## rhombohedral Ga₅N₂PBi₂ in R3m
DFT-r2SCAN results
D_calc: 6.843 g cm⁻³
avg. NN distance r_NN: 2.258 Å
lattice parameter a: 3.283 Å
lattice parameter c: 64.39 Å
mean distance between the bismuth site and the 4 closest atoms: 3.151 Å